orthorhombic (Pca2_1) ZrO2(001) ferroelectric capacitor with W(110) electrodes at zero bias, 8 cation monolayers, bcc W strained onto the film, atomically abrupt single-domain film, P referred to the centrosymmetric cubic fluorite structure, at the upper interface 1/2 O removed and 1/2 N added per outermost cation, P pointing to the upper interface
functional: TASK on r2SCAN+rVV10 geometries
remark: not checked against measurements
shift of the top interface's electron barrier from the stoichiometric interface's: -0.63 eV

shorted Hf0.5Zr0.5O2-based FeCAP (Pca21 phase, (111) orientation) with Pt(111) electrodes, 6 cation planes thick, ordered alloy, fcc Pt strained to fit the film, abrupt single-domain model, polarization counted from cubic fluorite, with Al in place of all the outermost cations and 1/2 O removed for each outermost cation at its top interface, polarized toward the top interface
functional: r2SCAN+rVV10
remark: not checked against measurements; an electrode reconstructed; an electrode reconstructed in the reference capacitor
shift of the top interface's electron barrier from the stoichiometric interface's: 0.49 eV

a shorted capacitor of polar (Pca21) Hf0.5Zr0.5O2 (001) between Mo(110) electrodes, 8 cation planes thick, ordered alloy, bcc Mo strained to fit the film, single domain, polarization counted from cubic fluorite, with Ge in place of all the outermost cations at its top interface, polarized away from the top interface
functional: RPBE on r2SCAN+rVV10 geometries
remark: not checked against measurements; an interface reacted; the film became distorted at an interface
shift of the top interface's electron barrier from the stoichiometric interface's: 1.06 eV

orthorhombic (Pca2_1) HfO2(001) ferroelectric capacitor with Mo(110) electrodes at zero bias, 8 cation planes thick, bcc Mo strained to fit the film, abrupt single-domain model, polarization counted from cubic fluorite, with 1/2 O added and 1/2 H added for each outermost cation at its top interface, polarized toward the top interface
functional: LDA on r2SCAN+rVV10 geometries
remark: not checked against measurements
shift of the top interface's electron barrier from the stoichiometric interface's: -0.58 eV